Computed values

decomposition of surface-bound Si2H6 to surface-bound SiH3SiH2 and H on Mo(110) with 8.0 coadsorbed O atoms per nm², cell cross-section 1.12 nm^2; harmonic transition-state theory on r²SCAN+rVV10//rev-vdW-DF2 (remark: the same calculation in rev-vdW-DF2 missed its lab check on clean surfaces' barriers; the layer rearranges into a higher form than its reference, and a lower one may exist; an adsorbate has partly split); log10 of the backward rate constant in s⁻¹ (300 °C, per site at unit coverages): 9.7
Si2H6(ads) → SiH3SiH2(ads) + H(ads) on C54-TiSi2(131) (Si/Ti termination, a < b < c); harmonic transition-state theory on RPBE//rev-vdW-DF2 (remark: an adsorbate has partly split); log10 of the backward rate constant in s⁻¹ (300 °C, per site at unit coverages): 9.3
O2* decomposition into 2 O* over O-covered, Si-terminated tetragonal MoSi2(112) (12.1 O/nm² before reaction), cell cross-section 1.24 nm^2; harmonic transition-state theory on RPBE//rev-vdW-DF2 (remark: the surface itself rearranges; the layer rearranges into a higher form than its reference, and a lower one may exist; the layer has a lower arrangement that the search missed; may include a further rebuilding of the surface; the path may rise further; only an estimate, as no saddle converged); log10 of the backward rate constant in s⁻¹ (300 °C, per site at unit coverages): -21.7
elementary step Mo(NH3)(CO)3* → Mo(CO)3* + NH3* on the Mo/N termination of β-Mo2N(001); harmonic transition-state theory on optB88-vdW//rev-vdW-DF2 (remark: the same calculation in rev-vdW-DF2 missed its lab check on barriers; the program warned about an electronic state); log10 of the backward rate constant in s⁻¹ (300 °C, per site at unit coverages): 8.3
reaction Al(N(CH3)3)* → Al* + N(CH3)3* on Rh(111) precovered with 9.9 AlCl per nm², cell cross-section 1.01 nm^2; harmonic transition-state theory on rev-vdW-DF2 (remark: this method missed its lab check on clean surfaces' barriers; the layer rearranges into a higher form than its reference, and a lower one may exist; the saddle has no imaginary mode on a rigid slab; the surface itself rearranges; may be too fast, as any rise to the separated fragments isn't counted); log10 of the backward rate constant in s⁻¹ (300 °C, per site at unit coverages): 1.8
reaction C2* → 2 C* on Ru(0001) precovered with 11.8 F per nm², cell cross-section 1.02 nm^2; harmonic transition-state theory on rev-vdW-DF2 (remark: this method missed its lab check on clean surfaces' barriers; the barrier may be too high, as the path starts above the reactants' lowest state); log10 of the backward rate constant in s⁻¹ (300 °C, per site at unit coverages): -2.8
the reaction AlH(CH3)2Cl* + TiCl3* → Ti(CH3)Cl3* + AlH(CH3)Cl* on Al-terminated γ-TiAl(110); harmonic transition-state theory on RPBE//rev-vdW-DF2; log10 of the backward rate constant in s⁻¹ (300 °C, per site at unit coverages): 1.2